## CeRhTe (space group No. 216)
r2SCAN shifted to the HSE06 gap results
refractive index at long wavelengths: 3.70
electronic permittivity: 13.7
refractive index at 589 nm: 4.00
onset of direct absorption at 1 per μm: 1.52 eV
calculated onset above band gap: 0.26 eV
onset of direct absorption at 10 per μm: 1.52 eV